First-principles data

B2(ads) → 2 B(ads) on Ru(0001) by harmonic transition-state theory on rev-vdW-DF2 (remark: this method missed its lab check on barriers) -> 200 °C forward rate constant, log10(k/s⁻¹) 6.2, 300 °C forward rate constant, log10(k/s⁻¹) 7.4, 400 °C forward rate constant, log10(k/s⁻¹) 8.3, log₁₀(k_−1/s⁻¹), reverse step, per site with θ = 1 for each reacting adsorbate, T = 300 °C 8.0
reduced-density amorphous InGaZnO4 (ρ = 4.75 g cm⁻³), In atom (with a share of the trapped electrons; neighbours O at 2.09, 2.13, 2.22 and 2.23 Å; nearest metal In at 2.72 Å; 3.64 Å from the defect) at interstitial H (charge -1; as a hydroxyl; nearest metals Ga at 2.4 Å, Zn at 2.6 Å, In at 2.8 Å, Zn at 3.3 Å and Zn at 3.4 Å) by HSE06 on r2SCAN geometries (remark: such values missed their lab check, which had only other elements; a learned potential made the glass; metals trap two of the electrons, and in HSE06 such forms are almost never as stable as charge +1; includes a lasting rearrangement of the glass; the sign means little, as η is near 1) -> ¹¹⁵In quadrupole coupling C_Q (eQV_zz/h) -278 MHz, asymmetry parameter of the nuclear quadrupole interaction 0.98
orthorhombic Ni2Si in Pnma, Si_Ni-V_Ni pair by RPBE + transition-state theory with r2SCAN vibrations (remark: the same calculation in r2SCAN missed its lab check on diffusion in compounds) -> log10 of the defect diffusion coefficient along the c axis in cm²/s at 300 °C -12.8
amorphous SiO2 with 4.1 OH per nm², reaction Ru(acac)2(CO)2 → Ru(acac)2(CO)* + CO (Ru(acac)2(CO)2 = bis(acetylacetonato)dicarbonylruthenium) at a full inhibitor layer of acetic acid (bound by AcOH + OH* → C2H3O2* + H2O; 3.4 per nm²), 1.45 nm² cell by HSE06-D3(BJ)//r2SCAN+rVV10 (remark: not checked against measurements; one patch of a glass that a learned potential made; the separated products may be too high; the slab has a lower form) -> reaction energy from the separated reactants to the separated products 1.30 eV
diamond-cubic Ge in Fd-3m, potassium substitutional by DD-RSH-CAM (remark: an unsure finite-size correction; a charge may not be stable; not converged with the cell's size; this method missed its lab check on levels) -> 0–0 transition energy for hole capture starting from charge state -2 0.49 eV
AlMe3 adsorbed on GaAs(100)-(2×2), ending in As-S pairs, coverage 0.78 per nm², intact by ωB97M-V//r2SCAN+rVV10 (remark: not checked against measurements; counts from the monomer, though the vapour can be largely dimers; at best metastable, as a reacted form is lower in r2SCAN+rVV10) -> adsorbate binding energy Eb (more negative = stronger binding) -1.02 eV
bixbyite In2O3 in Ia-3, Al on In's site, charge +1, spin 1/2, on the In site with 6 O at a mean 2.19 Å, about C2 symmetry, nucleus: In with 6 O at 2.12 to 2.24 Å, 5.1 Å from the atom with the most spin, mean of 2 alike by r2SCAN on HSE06 geometries (remark: the isotropic part lacks core polarization) -> Fermi contact hyperfine parameter a of ¹¹⁵In -9.12 MHz, ¹¹⁵In dipolar hyperfine coupling T (A∥ = A_iso + 2T) 0.44 MHz
interstitial C near the interface of SiO2 on the polar faces of 4H-SiC, 0.9 Å into the amorphous SiO2 from interface 2, the C face, (000-1), of 4H-SiC against SiO2, bonded to 2 O + 1 Si at charge +1, bonded to 2 O + 2 Si at charge -2 by DFT-HSE06 (remark: one site in one model; includes a wider rearrangement of the stack; the defect moves or rebonds away from this site; not converged with the cell's size; its depth differs with its charge; this method missed its lab check) -> U_eff = E(q+1) + E(q−1) − 2E(q) at q = -1 0.53 eV
electron-induced dipolar dissociation of gaseous Mo(SiH3)F5 into F⁻ and rearranged Mo(SiH3)F4⁺ by B2GP-PLYP-D3(BJ)//ωB97X-D3(BJ) (remark: not checked against measurements) -> 0 K thermochemical threshold energy 7.61 eV
hexagonal CaPt5 in P6/mmm by DFT-r2SCAN (remark: not checked against measurements) -> ρλ along the a axis at constant λ 14.3 ×10⁻¹⁶ Ω m², resistivity–mean free path product for transport along c, constant-λ approximation 8.53 ×10⁻¹⁶ Ω m², product of bulk resistivity and electron mean free path, averaged over current directions, with constant mean free path 11.7 ×10⁻¹⁶ Ω m²
gas-phase reaction SnCl3(OMe) → SnHCl3 + HCHO by r2SCAN-D4//PBE0-D3(BJ) (remark: not checked against measurements) -> reaction enthalpy at 298 K 112.4 kJ mol⁻¹
gaseous MoHI3 by ωB97M-V//PBE0-D3(BJ) -> multiplicity of the most stable spin state 3
Cd + W system (two neutral atoms in free space), lowest electronic state found, relative to the separate atoms by scalar-relativistic r2SCAN (remark: not checked against measurements; lacks spin-orbit coupling, which matters here) -> interatomic potential at 1.8 Å 10.12 eV, interatomic potential at 2 Å 4.160 eV, interatomic potential at 2.2 Å 1.338 eV, interatomic potential at 2.4 Å 0.060 eV, interatomic potential at 2.6 Å -0.450 eV
hydroxylated monoclinic ZrO2(001) with 7.5 bridging OH/nm², reaction O-H* + O-Hf(NEtMe)3* → (O)2Hf(NEtMe)2* + HNEtMe (later ligand exchange; following O-H* + Hf(NEtMe)4 → O-Hf(NEtMe)3* + HNEtMe; the grafted Hf is bonded to two O and one OH of the surface), 1.07 nm² cell by transition-state theory on HSE06-D3(BJ)//r2SCAN+rVV10 (remark: r2SCAN+rVV10 missed its lab check on barriers) -> lg(k/s⁻¹) at 100 °C 8.7, lg(k/s⁻¹) at 200 °C 9.6, lg(k/s⁻¹) at 300 °C 10.1, lg(k/s⁻¹) at 400 °C 10.5
Al2Ti in Cmmm, randomly placed Al vacancies, 6.2 per 100 lattice sites, or 9% of the Al sites by r2SCAN on PBEsol geometries -> DOS at EF 0.59 states/(eV atom)
coherently strained Hf film on bare ZrN(100) by r2SCAN+rVV10 -> equi-biaxial in-plane strain referenced to volume-matched fcc (100) (positive = tensile) 2.8 %
a free-standing (110) film of 8 cation layers cut from polar orthorhombic (Pca21) Hf0.5Zr0.5O2, polar axis c, Hf and Zr in alternate planes, with 1 × (O replaced by NH) on each face per 37 Å² cell by PBEsol on r2SCAN+rVV10 geometries (remark: not checked against measurements) -> specific surface energy (mean of both faces, relative to the crystal and free NH3 and H2O at 0 K) 2.1 J m-2, formation energy relative to bulk monoclinic P21/c and gas-phase NH3 and H2O at 0 K 646.8 meV per cation, bulk energy difference ΔE, parent phase minus monoclinic (P21/c) phase 55.8 meV per cation, ΔE_rxn of the bare slab with NH3, evolving H2O, per O exchanged for NH (negative if exothermic) 1.072 eV
diamond cubic Si in Fd-3m, interstitial O next to interstitial O, charge 0, atom: O with 2 Si at 1.62 to 1.64 Å, part of the defect by HSE06 ΔSCF on r2SCAN geometries (remark: such values missed their lab check; one k-point can split like atoms by about 0.3 eV) -> O 1s core-level binding energy shift relative to interstitial O in charge state 0 0.25 eV
amorphous gallium zinc oxide with an atomic Ga:Zn ratio of 1:1, Ga atom (neighbours O at 1.83, 1.88, 1.94 and 2.08 Å; nearest metal Ga at 2.72 Å; 1.84 Å from the defect) at an O vacancy (charge +1; the missing O was bonded to 2 Ga and 1 Zn; nearest metals Ga at 1.6 Å, Ga at 1.8 Å, Zn at 2.5 Å, Ga at 3.0 Å and Zn at 3.3 Å) by DFT-r2SCAN (remark: not checked against measurements; a learned potential made the glass; this method's Ga and In couplings were 30 to 70% too small in two measured radicals; the isotropic part lacks core polarization; this form is never the stable one in HSE06) -> ⁶⁹Ga isotropic hyperfine coupling constant 390 MHz, smallest-magnitude principal value of the ⁶⁹Ga hyperfine tensor 352 MHz, ⁶⁹Ga hyperfine coupling Ayy (intermediate-magnitude principal value) 357 MHz, ⁶⁹Ga hyperfine principal value (largest in magnitude) 461 MHz
uncovered (111) face of copper, Sn atom (in Br2Sn; bonded to 2 Br, and to 3 Cu of the surface) of reacted SnBr4 (split into Br2Sn (on Cu) and 2 × Br (on Cu)), coverage 1.14 per nm² by RPBE ΔSCF on r2SCAN+rVV10 geometries (remark: its lab check passed, but had no case like this; its calibration, in a metal, may not carry over; other products may be lower) -> Fermi-referenced Sn 3d5/2 XPS binding energy calibrated to a single measured peak 485.69 eV
hexagonal TaN in P-6m2, substrate-free layer, 1.01 nm thick, parallel to the (0001) plane, 7 atomic layers, both faces Ta-terminated, 300 K, current along [11-20] by RPBE on rescaled r2SCAN geometries (remark: not checked against measurements; functionals differ widely on its moments) -> G_ball/W (ΔEF = -0.2 eV) 11.0 G₀/nm, G_ball/W (ΔEF = -0.1 eV) 10.2 G₀/nm, G_ball/W (ΔEF = +0.1 eV) 7.11 G₀/nm, G_ball/W (ΔEF = +0.2 eV) 5.55 G₀/nm
D022 Al3Hf in I4/mmm, (111) top surface, current along [1-10], single crystal with fully diffuse surfaces, D022 structure by r2SCAN + a Boltzmann size-effect model (remark: not checked against measurements; its bulk resistivity comes from a calculation that missed its lab check) -> line resistivity at 295 K (5 nm CD, aspect ratio 1) 28.0 μΩ·cm, line resistivity at 295 K (10 nm CD, aspect ratio 1) 18.6 μΩ·cm, line resistivity at 295 K (20 nm CD, aspect ratio 1) 13.8 μΩ·cm
gaseous CFBr2, name: dibromofluoromethyl radical by ωB97M-V//ωB97X-D3(BJ) (remark: not checked against measurements) -> vertical ionization potential 8.77 eV, VEA 0.92 eV, EA (adiabatic) 2.34 eV, first VDE of the corresponding monoanion 3.49 eV
OSG network (SiCOH) of composition Si22C22O33H66 with as many CH3 groups as silicon atoms, one H2O molecule, at one cell's bottleneck, centred 1.62 Å from the nearest atom of the undisturbed glass, closest contact H to O 1.94 Å by transition-state theory on r2SCAN+rVV10 (remark: not checked against measurements; the glass is a bond-switching model; uncertain by an order of magnitude or more; a real film may be far more permeable) -> log10 permeability coefficient (mol m⁻¹ s⁻¹ Pa⁻¹) for that cell at 200 °C, dilute gas -13.9, log10 permeability coefficient (mol m⁻¹ s⁻¹ Pa⁻¹) for that cell at 400 °C, dilute gas -14.1